First-principles data

As2Se3 in No. 12
functional: HSE06+D3
theoretical Eg: 1.06 eV
observed: As2Se3 (amorphous): optical gap = 1.76 eV (298 K, Tauc gap)